## wurtzite gallium nitride (P6₃mc, #186), temperature: 300
HSE06 results
lattice thermal conductivity along c at 300 K by the Boltzmann equation in HSE06: 231.75 W/(m K)
lab value: thermal conductivity = 200 W/(m K) (along c)

## copper selenophosphate (I4̄2m, #121), temperature: 300
HSE06 results
lattice thermal conductivity along c at 300 K by the Boltzmann equation in HSE06: 2.55 W/(m K)

## Al₂Mg₂S₅ (P3̄m1, #164), temperature: 300
HSE06+D3 results
lattice thermal conductivity along c at 300 K by the Boltzmann equation in HSE06: 2.19 W/(m K)

## TiMg₄N₄ (Cmcm, #63), temperature: 300
HSE06 results
lattice thermal conductivity along c at 300 K by the Boltzmann equation in HSE06: 14.89 W/(m K)
rise in the lattice thermal conductivity in HSE06 at 300 K with one isotope of each element: 1.61 %

## cadmium polonide (F4̄3m, #216), temperature: 300
HSE06 results
lattice thermal conductivity along c at 300 K by the Boltzmann equation in HSE06: 4.06 W/(m K)

## InZn₃CuS₅ (C222₁, #20), temperature: 300, grain: 20
HSE06 results
lattice thermal conductivity along c at 300 K by the Boltzmann equation in HSE06: 13.67 W/(m K)

## Mg₂SbN₃ (C2/m, #12), temperature: 300, grain: 50
HSE06 results
lattice thermal conductivity along c at 300 K by the Boltzmann equation in HSE06: 13.45 W/(m K)
share of the lattice thermal conductivity in HSE06 at 300 K that is left in grains of 50 nm: 40.5 %

## RbAlF4 (Pmmn), temperature: 300
HSE06 results
lattice thermal conductivity along c at 300 K by the Boltzmann equation in HSE06: 0.82 W/(m K)

## MgTe (F-43m), temperature: 300
HSE06 results
lattice thermal conductivity along c at 300 K by the Boltzmann equation in HSE06: 17.83 W/(m K)

## Y2O2(O2) (C2/m), temperature: 300
HSE06 results
lattice thermal conductivity along c at 300 K by the Boltzmann equation in HSE06: 15.27 W/(m K)

## Ag2CdSnTe3S (P1), temperature: 300
HSE06 results
lattice thermal conductivity along c at 300 K by the Boltzmann equation in HSE06: 0.96 W/(m K)
rise in the lattice thermal conductivity in HSE06 at 300 K with one isotope of each element: 0.47 %

## Cu2HgSiTe2Se2 (Fmm2), temperature: 300
HSE06 results
lattice thermal conductivity along c at 300 K by the Boltzmann equation in HSE06: 0.83 W/(m K)

## ordered Hg₀.₅Cd₀.₅Te (R3m, #160), temperature: 300
HSE06 results
lattice thermal conductivity along c at 300 K by the Boltzmann equation in HSE06: 1.71 W/(m K)

## alpha-gallium phosphate (P3₁21, #152), temperature: 300
HSE06 results
lattice thermal conductivity along c at 300 K by the Boltzmann equation in HSE06: 3.58 W/(m K)

## InHg₂AgTe₄ (I4̄2m, #121), temperature: 300
HSE06 results
lattice thermal conductivity along c at 300 K by the Boltzmann equation in HSE06: 1.24 W/(m K)

## AlGa₂InO₆ (Cm, #8), temperature: 300
HSE06 results
lattice thermal conductivity along c at 300 K by the Boltzmann equation in HSE06: 10.90 W/(m K)